## densified vitreous SiO$_{2}$, one CH4 molecule, at the bottleneck of one simulation cell, within a ring of 7 Si and 7 O, centered 1.84 Å from the nearest atom of the unperturbed glass, shortest contact H···O 1.82 Å
r2SCAN+rVV10 results
remark: not checked against measurements; the glass is a bond-switching model
E$_{TS}$ − E$_{gas}$ for permeation (TS: highest point of the easiest path through the glass, gas: free-gas reference state): 2.89 eV
percolation barrier for diffusion through the glass, measured from the deepest site: 2.86 eV
zero-point contribution to the permeation barrier: 0.19 eV

## low-density amorphous structure of InGaZnO$_{4}$ at 5.24 grams per cubic centimetre, In atom (neighbours O at 2.08, 2.09, 2.21, 2.23, 2.29 and 2.56 Å; nearest metal Zn at 2.84 Å; 5.76 Å from the defect) at an O vacancy (charge +1; the missing O was bonded to 1 In, 1 Ga and 1 Zn; nearest metals In at 2.3 Å, Zn at 2.6 Å, Zn at 2.8 Å, Ga at 2.9 Å and In at 3.1 Å)
LAK on r2SCAN geometries results
remark: a learned potential made the glass; it may ionize in a larger cell; this form is never the stable one in HSE06
s contribution to the local spin moment in the PAW sphere: 0.002 electrons
spin-up minus spin-down p occupancy of the atom's PAW sphere: 0.000 electrons
d-orbital spin population in the atom's PAW sphere: 0.000 electrons

## Zn(hfac) adsorbed on Ru(0001), hfac: hexafluoroacetylacetonate
rev-vdW-DF2 results
remark: some starts fell apart, so it may be short-lived
minimum adsorbate–surface Zn–Ru distance: 2.51 Å
minimum adsorbate–surface O–Ru distance: 2.12 Å
minimum adsorbate–surface C–Ru distance: 2.18 Å
max. Zn-O bond length (adsorbate): 2.14 Å
max. O-C bond length (adsorbate): 1.40 Å
maximum C-C bond length within the adsorbate: 1.53 Å

## hydroxylated (-111) surface of monoclinic HfO$_{2}$ with 2.3 terminal and 2.3 bridging OH groups per nm², N atom (in C6H18N3Zr; bonded to 2 C and Zr) of reacted Zr(NMe2)4 (split into C6H18N3Zr (on Hf and O) and C2H7N (with H from the slab, with no bond to the surface)), surface coverage 0.76 nm⁻²
HSE06 ΔSCF on r2SCAN+rVV10 geometries results
remark: not checked against measurements; other products may be lower
ΔE$_{b}$(N 1s) vs. gas-phase Zr[N(CH3)2]4 (N bonded to 2 C and Zr): -0.21 eV

## bare Mo(110), C atom (in C4H4S; bonded to H and 2 C, and to Mo of the surface; C-C 1.43 Å, C-surface Mo 2.59 Å) of reacted thiophene (rearranged), coverage 0.89 per nm²
r2SCAN ΔSCF on r2SCAN+rVV10 geometries results
remark: its lab check passed, but had no case like this; other products may be lower
C 1s binding energy (referenced to the Fermi level, calibrated to one measured line): 284.56 eV

## β-Si$_{3}$N$_{4}$(0001) with mixed NH$_{2}$ (6.0 per nm²) and NH (6.0 per nm²) termination, reaction N-H* + SiMe3(NMe2) → N-SiMe2(NMe2)* + CH4 (first ligand exchange), lateral cell area of 1.50 nm²
rev-vdW-DF2//r2SCAN+rVV10 results
remark: not checked against measurements
precursor-state adsorption energy before reaction (negative = bound): -0.50 eV
reaction energy with both reactants and products at infinite separation: -0.99 eV
E(separated products, best site found) − E(separated reactants): -1.07 eV
E$_{rxn}$ with the gaseous product still adsorbed, relative to the separated reactants: -1.01 eV
desorption energy E$_{des}$ (gaseous product): 0.01 eV

## single Mn atom adsorbed on the Cl-passivated Si(100)-2×1 surface with one Cl per dimer atom
PBEsol results
remark: the same calculation in r2SCAN+rVV10 missed its lab check on metal adatoms; the adatom is metastable, as it's lower once it enters or rearranges the surface
E$_{b}$ of the adatom relative to the free atom (negative = bound): -2.061 eV